| crystal | space group | system | theory | work function Φ [eV] |
|---|---|---|---|---|
| HfCoGe2 | P4/nmm | (100) surface, 11.3 Å film | r²SCAN | 4.40 |
| PtCoSr2O6 | - | (100)-oriented slab, ~8 Å thick, outermost O replaced by S | r²SCAN | 6.07 |
| AgAuLaGe2(100) | I-4m2 | t_film = 4.4 Å | r²SCAN | 3.92 |
| SnIrLa(10-10) | P-62m | t_film = 19.3 Å | HSE06 | 2.84 |